r2SCAN meta-GGA run on TaHfC2 (space group P4/nmm, no. 129) finished: average volume per atom = 11.7 Å³/atom
r2SCAN+U+rVV10 run on Cu2Si2O5 (space group P1, no. 1) finished: bulk modulus B_0 = 35 GPa
r2SCAN+rVV10 run on Ca2Li10Te3Se4 (space group P-3m1, no. 164) finished: total magnetic moment per atom = 0.00 μ_B/atom
r2SCAN meta-GGA run on indium orthophosphate (InPO4) (space group Pnma, no. 62) finished: formation energy per atom = -2.25 eV/atom
r2SCAN meta-GGA run on omeiite (OsAs2) (space group Pnnm), elements: metals finished: lowest E_f (antisite pair) = 6.16 eV
r2SCAN meta-GGA run on TiNb5C3 (space group P31m) finished: formation energy per atom = -0.60 eV/atom
r2SCAN+U run on Mo8PdCo7Sr16O48 (space group P1, no. 1) finished: formation energy per atom = -2.46 eV/atom
HSE06 hybrid DFT run on Y3La5O12 (space group I213, no. 199) finished: average volume per atom = 16.9 Å³/atom
HSE06 hybrid DFT run on LiZn3InS5 (space group I-4) finished: calculated band gap = 2.98 eV
r2SCAN meta-GGA run on Fe4ScP2(221) slab (space group P42/mnm, no. 136) finished: surface formation energy = 1.66 J/m²
r2SCAN meta-GGA run on Ti2BO (space group P-6m2, no. 187) finished: G-modulus = 153 GPa, tensile modulus = 373 GPa
HSE06 hybrid DFT run on beta-hafnium chloronitride finished: calculated band gap = 3.20 eV [measured: band gap = 3.5 eV (β, indirect, approximate)]
r2SCAN meta-GGA run on InZr3 (space group Pmma, no. 51) finished: crystal density = 7.21 g/cm³, ΔE vs. competing phases = 25 meV per atom, cohesive energy = 5.14 eV/atom, total density of states (TDOS) at E_F = 0.78 per eV per atom
HSEsol run on ZnAg12Ca5Te12 (space group P-31m, no. 162) finished: total magnetic moment per atom = 0.00 μ_B/atom
r2SCAN, averaged at 300 K, over all directions run on Al8GaCu3O15 (space group P1, no. 1) finished: avg. m_h* = 3.59 m₀
DD-RSH-CAM, as a correction to r2SCAN+rVV10 run on SnP2S6(0001) slab (space group R3, no. 146) finished: DD-RSH-CAM ionization potential = 7.05 eV, DD-RSH-CAM electron affinity = 4.37 eV